## Mn substitution for Si at the Si-terminated CoSi2(111) ∥ N-terminated wurtzite AlN(000-1) CSL interface, Γ = 1/1.10 atoms/nm², 9:13 interface supercell, twisted by 13.9°, AlN lattice strained 0.7% and 0.7%
r²SCAN results
remark: this method missed its lab check; an idealized interface, with no sites tried inside the AlN; the conductor would break within itself first; includes a transfer of charge that parted faces wouldn't have
Rice-Wang embrittlement energy per solute atom, signed negative for embrittlers and positive for cohesion enhancers, solute ending up on the AlN fracture surface: -0.88 eV
areal change in work of separation caused by the solute (negative if embrittling), solute on the AlN fracture surface: -0.13 J/m2

## polar orthorhombic (Pca21) HfO2 with La on 3.12% of the cation sites and P on 3.12% of the cation sites, stress-free, Hf30LaPO64 SQS supercell, one configuration
HSE06 results
mean static dielectric constant at fixed strain: 22.2
static dielectric constant along the long a axis at fixed strain: 18.9
low-frequency dielectric constant along [010], clamped cell: 23.7
static relative permittivity εr along the polar c-axis at constant strain: 24.1

## Cr/Cu(100), single adatom at a close-packed step
transition-state theory on RPBE with r²SCAN+rVV10's prefactor results
remark: the same calculation in r2SCAN+rVV10 missed its lab check on barriers; the prefactor is assumed, and may be tenfold off
single-path rate of adatom descent at the step via atomic exchange at 25 °C: 9300 s⁻¹
single-path rate of adatom descent at the step via atomic exchange at 100 °C: 480000 s⁻¹
single-path rate of adatom descent at the step via atomic exchange at 250 °C: 4.3e+07 s⁻¹
single-path rate of adatom descent at the step via atomic exchange at 400 °C: 5.3e+08 s⁻¹

## reaction Ru(PhEt)(chd)* + O* → Ru(cyclo[CH2CHCHCHCHCH])(PhEt)* + OH* on Ru(10-15) precovered with 5.9 O per nm², 1.69 nm² cell, PhEt: ethylbenzene, chd: 1,3-cyclohexadiene
harmonic transition-state theory on RPBE//rev-vdW-DF2 results
remark: a bond is so stretched that an adsorbate may be little more than its pieces; the layer rearranges into a higher form than its reference, and a lower one may exist; the barrier may be far too high, as the path may not begin at the reactant's lowest pose; the search may have missed a lower arrangement of the layer; a lower path, on which other bonds change too, may exist; only an estimate, as no saddle converged; may be too fast, as any rise to the separated fragments isn't counted
common logarithm of the rate constant of the forward reaction in s⁻¹ per site, at 200 °C and unit coverages: 1.6
common logarithm of the rate constant of the forward reaction in s⁻¹ per site, at 300 °C and unit coverages: 3.7
common logarithm of the rate constant of the forward reaction in s⁻¹ per site, at 400 °C and unit coverages: 5.3

## SiH2Cl2 adsorbate on a bare α-Al2O3(1-102) slab, 0.82 intact molecules per nm²
r²SCAN+rVV10 results
slab deformation energy: 1.43 eV
adsorbate deformation energy: 3.00 eV
interaction energy (E_int) of the distorted fragments, adsorbate and surface: -6.66 eV
nonlocal dispersion component of E_ads: -0.40 eV
adsorption-induced change in zero-point energy: 0.06 eV
highest harmonic wavenumber of the adsorbate: 2322 cm-1

## (101) surface of α-cristobalite SiO2 with NH2 at a coverage of 4.9 nm⁻², C atom (in C4H10AlO; bonded to H, O and 2 C) of the adsorbed product of the step N-H* + AlMe2(OiPr) → N-AlMe(OiPr)* + CH4, surface coverage 0.61 nm⁻²
r²SCAN ΔSCF on r²SCAN+rVV10 geometries results
remark: not checked against measurements; one of several forms of this termination; the surface is metastable, as it has a lower form; the product may have lower forms
ΔBE(C 1s) vs. C bonded to H, O and 2 C in AlMe2(OiPr)(g): -1.49 eV
initial-state part of the C 1s shift (relative to C bonded to H, O and 2 C in gaseous AlMe2(OiPr)): -0.84 eV
final-state relaxation contribution to the C 1s core-level shift, referenced to C bonded to H, O and 2 C in the free AlMe2(OiPr) molecule: -0.65 eV

## fluorinated monoclinic HfO2(-111), with 18.3 F per nm², Al atom (bonded to 2 C, and to F of the surface) of intact adsorbed AlMe3, coverage 0.76 per nm²
HSE06 ΔSCF on r²SCAN+rVV10 geometries results
remark: not checked against measurements; the surface is metastable, as it has a lower form; partly dissociated, with a bond stretched by over 18%; at best metastable, as a reacted form is lower; a bond of the surface opens
ΔBE(Al 2p3/2) vs. Al bonded to 3 C in AlMe3(g): 1.16 eV

## wurtzite AlN [P63mc], C on N's site next to C on N's site, in its lowest form at each charge
HSE06 results
remark: the spin is unsure; not checked against measurements
relaxation volume in charge state +2 with the Fermi level at the valence band maximum: 11.6 Å^3
relaxation volume for q = +2, EF at the CBM: 25.6 Å^3
dE_f/dε_∥ ((001) biaxial strain, tension positive, charge state +2, EF = E_VBM): -62 meV/%
strain derivative of the defect formation energy for uniaxial stress along [100] (tensile strain positive), charge state +2, EF at the VBM, minimum over defect orientations: -38 meV/%
max ∂E_form/∂ε for [100] uniaxial stress, tension positive, maximum taken over orientations, charge state q = +2, εF = VBM: 9 meV/%

## Ga2O3 in the amorphous state, reaction Ga-O + HF → Ga-F + H-O of one molecule with one Ga-O bond, at one 1.84 Å Ga–O bond chosen for a low-energy transition state, attacked Ga bonded to 4 O, leaving O bonded to 3 Ga at 94° and 118° to that bond, before the molecule arrives
r²SCAN+rVV10 results
remark: a learned potential made the glass
Bader charge on Ga at the site of attack: 1.92 e
Bader charge of the leaving oxygen: -1.25 e

## F diffusion along the Σ11 (113)[1-10] symmetric tilt grain boundary in bcc Mo
r²SCAN results
remark: this method missed its lab check
activation energy for diffusion along [1-10] (including any defect formation energy): 0.35 eV
activation energy for diffusion along [33-2] (including any defect formation energy): 2.65 eV
activation energy in the easiest direction minus the bulk value: -0.22 eV
Qgb,min − Q_bulk + E_seg: -2.96 eV

## oxidative addition of SiH2Cl2 to Ir(C2H4)(acac) in the gas phase, giving Ir(SiH2Cl)(C2H4)(acac)Cl, acac: acetylacetonate
collision theory for hard spheres 5 Å across results
remark: not checked against measurements; no saddle was found, and the real rate may be far lower; may be far slower at low pressure
base-10 logarithm of an upper limit to the limiting high-pressure rate constant k∞ in cm³ molecule⁻¹ s⁻¹ at 100 °C: -9.6
base-10 logarithm of an upper limit to the limiting high-pressure rate constant k∞ in cm³ molecule⁻¹ s⁻¹ at 200 °C: -9.5
base-10 logarithm of an upper limit to the limiting high-pressure rate constant k∞ in cm³ molecule⁻¹ s⁻¹ at 300 °C: -9.5
base-10 logarithm of an upper limit to the limiting high-pressure rate constant k∞ in cm³ molecule⁻¹ s⁻¹ at 400 °C: -9.5

## a regular Ge-Ge bond near the interface of nitrided GeO2 on Ge(001), 1.1 Å into the Ge from interface 2, total charge 0, reaction: among the atoms of Ge-Ge + NH3, a step that breaks Ge-N, Ge-Ge and N-H and forms Ge-H, Ge-H, Ge-O and Ge-N
HISS results
remark: one path at one site in one model; an end point may not be fully relaxed; the path dips below its start; not checked against measurements
total-energy change from initial to final state: 0.97 eV